compound & case & method & remark & NQCC C_Q for ¹⁷O [MHz] \\
\hline
underdense amorphous InGaZnO$_4$ of density 4.75 g/cm³ & O atom (bonded to 2 Ga and 1 Zn; 3.26 Å from the defect) at an O vacancy (charge +2; the missing O was bonded to 1 In, 1 Ga and 1 Zn; nearest metals Zn at 1.9 Å, In at 2.2 Å, Ga at 2.5 Å, Ga at 3.2 Å and Ga at 3.3 Å) & HSE06 on r2SCAN geometries & such values missed their lab check; a learned potential made the glass & -5.16 \\